Computed values

## Ga1 In1 O4 Zn1 in R3m, Na_In center, modeled as ordered, q = -2 defects at 1E20/cm³, 300 K, single-mode relaxation-time approximation, no phonon scattering by electrons or holes
PBEsol (partly with r2SCAN force constants) + T-matrix and Boltzmann transport results
remark: the same calculation in r2SCAN missed its lab check on dopants that give free carriers; the defect's scattering is probably a little low; the change in the bonds probably reaches beyond the atoms calculated; the real, disordered material conducts heat much less well
phonon frequency (below which 50% of the heat is carried): 1.5 THz
phonon mean free path (below which 50% of the heat is carried): 200 nm

## dissociative attachment process e + SiFBr₂ → F + SiBr₂⁻ in the gas phase
PBE0-D3(BJ)//ωB97X-D3(BJ) results
remark: not checked against measurements
thermochemical threshold energy at 0 K: 3.08 eV